compound; space group; theory; remark; formation energy per atom [eV atom⁻¹]
orthorhombic Zr2Zn3Ga; Pmm2, #25; SG4; -; -0.44
orthorhombic Sn3HgS4; Cmmm, #65; HSE06; -; -0.26
hexagonal Ti2ZnN; P6_3/mmc, #194; r2SCAN; -; -1.15
CuAu-ordered CuAlSe2; -; r2SCAN; -; -0.74
TiRhPdCu; Pmmm; r2SCAN; -; -0.59
ZrTiSi; I4/mmm; mBEEF; -; -0.75
Au3BiSe4; I-42m; SevenNet-0 (machine-learned potential); doubtful: it relaxed to a cell whose proportions differ from the given one's by over 8%; -0.11
trigonal Mn2Ga2S5; P-3m1, #164; r2SCAN; "not the ground state; doubtful: it includes the strain energy of another functional's geometry"; -0.93
monoclinic Ga2AlNAs2; Cm, #8; r2SCAN; -; -0.47
monoclinic FeNiPt8; P2/m, #10; PET-OMat-S (machine-learned potential); -; -0.09
RhPd2In3; P4/mmm; r2SCAN; -; -0.54
tetragonal AgAuSn; I4mm, #107; OFR2; -; -0.03